PBEsol predicts that MgHgF4 (P4/mmm) has an atomic volume of 12.1 A^3/atom.